Calculated properties

According to r2SCAN, a substitutional Sn impurity at the In site paired with a P-on-In antisite defect in indium phosphide (charge +1, Cs symmetry, local vibrational mode: the 4th highest of 11, mostly of atoms other than the defect's P, in a phonon gap) has a share of the mode's kinetic energy (on a P 2.26 Å from the defect's P, the highest in share of 3 such) of 0.37, a share of the mode's kinetic energy (on a P 2.26 Å from the defect's P, the 2nd highest in share of 3 such) of 0.10, a share of the mode's kinetic energy (on a P 2.26 Å from the defect's P, the 3rd highest in share of 3 such) of 0.08 and a share of the mode's kinetic energy (on a nearby P) of 0.06.

According to r2SCAN, the H interstitial paired with a substitutional C impurity at the As site in aluminum arsenide (charge -2, C2v symmetry, local vibrational mode: the 2nd highest of 14) has a share of the mode's kinetic energy (on the defect's H) of 0.96, a share of the mode's kinetic energy (on the defect's C) of 0.03 and an angle of the motion from a ⟨100⟩ direction (for the defect's H) of 1 degrees.

At the r2SCAN level, Sc on Ga's site next to interstitial Be in wurtzite GaN (space group P63mc) (charge +2, Cs symmetry, local vibrational mode: the 4th highest of 7, mostly of atoms other than the defect's Be, in a phonon gap) shows a share of the mode's kinetic energy (on an N 1.68 Å from the defect's Be) of 0.35, a share of the mode's kinetic energy (on an N 1.67 Å from the defect's Be) of 0.35 and a share of the mode's kinetic energy (on an N 1.63 Å from the defect's Be) of 0.17.